Simulation summary

Formula; Space group; Case; Theory; Result
SnS6(001); P-1, triclinic; terminated at a different atomic plane; r2SCAN+rVV10; specific surface energy 0.11 J m-2
Ni2Se3; Pmmn; -; r2SCAN+rVV10; "density 5.69 g/cc; E_coh per atom 3.79 eV atom⁻¹; electronic DOS g(E_F) 0.145 per eV per atom"